crystal, space group, system, method, result, measured
antifluorite magnesium germanide, -, "(111) surface, 7.3 Å film", PET-OMAD-S (machine-learned potential), surface energy σ 0.64 J m⁻², -
α-cristobalite silica, P4_32_12, "(001) surface, 7.0 Å film", GGA-PBEsol, calculated E_g 3.54 eV, "bulk SiO2 (amorphous, fused silica): band gap = 9.0 eV (298 K)"
AsN (arsenic nitride), -, free-standing 2D crystal, GGA-PBE, calculated E_g 1.91 eV, -
MnFe, Pm-3m, "(110) surface, 5.9 Å film", MEAM (force field), surface energy σ 1.86 J m⁻², -
AlTaO4 (aluminum tantalate), C2/m, "(001) surface, 18.6 Å film", WC, ionization energy 6.91 eV, -
As1 Cr1 Fe1, P4/nmm, "(001) surface, 11.7 Å film", SevenNet-0 (machine-learned potential), surface energy σ 0.93 J m⁻², -
N2 Sr1 Zn2, P-3m1, "(11-20) surface, 5.4 Å film", r²SCAN, conduction band minimum below the vacuum level 3.09 eV, -
zinc-blende SnC, F-43m, "(110) surface, 5.4 Å film, hydrogen-capped", r²SCAN, ionization energy 4.83 eV, -
C5 Ta1 Zr4, I4/mmm, -, SevenNet-l3i5 (machine-learned potential), VRH shear modulus G 155.0 GPa; VRH Young's modulus 382.2 GPa; elastic tensor component C11 438.2 GPa; elastic tensor component C12 173.0 GPa; elastic tensor component C13 103.9 GPa; elastic tensor component C33 508.3 GPa, -
As3 Ga4 P1, Cm, "(010) surface, 10.1 Å film", GGA-PBE, surface energy σ 0.60 J m⁻², -
Ba2 Ca1 O12 Sr1 Ti4, I4/mmm, -, GGA-PBEsol, calculated E_g 1.76 eV, -
Cd1 Mg1 O3 Zn1, Cm, -, SevenNet-0 (machine-learned potential), ΔE_f -1.71 eV per atom, -